Zn4SrGe3 (space group P4/mmm) / HSE06 / density of states within about 0.4 eV of the Fermi level: 0.171 states/eV per atom / shear modulus (Hill average): 33.91 GPa / Young's modulus (Hill average): 86.27 GPa / elastic constant C11: 95.33 GPa / elastic constant C12: 45.55 GPa / elastic constant C13: 46.24 GPa
YB (space group R-3m) / SCAN+rVV10 / density of states within about 0.4 eV of the Fermi level: 0.704 states/eV per atom
Mg3La4 (space group Cmmm) / HSE06 / density of states within about 0.4 eV of the Fermi level: 1.172 states/eV per atom
Ba4Mg3Zn (space group P4/mmm), Ga substituting for Zn, 1 in 4 / PBEsol / density of states within about 0.4 eV of the Fermi level: 0.913 states/eV per atom
Ti2WZr2C5 (space group R3m), neutral C vacancy (next to 3 Ti and 3 Zr), simulation box of 40 atoms / PBEsol / density of states within about 0.4 eV of the Fermi level: 0.312 states/eV per atom
NiAs-type SnCu (space group P63/mmc), As substituting for Cu, 25% As / r2SCAN / density of states within about 0.4 eV of the Fermi level: 0.388 states/eV per atom
PtRhGe (space group F-43m), Pd substitutional on Rh, 1 in every 8 substituted / HSE06 / density of states within about 0.4 eV of the Fermi level: 0.255 states/eV per atom
In2Ti4Hf2C (space group I4/mmm), neutral Hf interstitial, simulation box of 36 atoms / BEEF-vdW / density of states within about 0.4 eV of the Fermi level: 0.940 states/eV per atom
Co6Hf2ZrSi6 (space group C2/m), neutral Co-on-Si antisite (site 1 of 3), 30-atom cell / PBEsol / density of states within about 0.4 eV of the Fermi level: 0.608 states/eV per atom
Cu16Ta4CdMg3 (space group P-43m) / PBEsol / density of states within about 0.4 eV of the Fermi level: 0.668 states/eV per atom / energy of mixing from MgTaCu4 and CdTaCu4 in the F-43m structure: -2.717 meV/atom
SnIn3Zn4Ba2 (space group C222), Ga substitutional on Zn (site 2 of 3), 1 in every 12 substituted / optB88-vdW / density of states within about 0.4 eV of the Fermi level: 0.394 states/eV per atom
L21 AlCo2Ta, vanadium substitutional on Co, 1 in every 16 substituted / PBEsol (remark: doubtful) / density of states within about 0.4 eV of the Fermi level: 0.622 states/eV per atom / spin polarisation near the Fermi level: 6.81 % / net spin moment of the cell: 11.59 μB / largest spin moment on one atom: 0.998 μB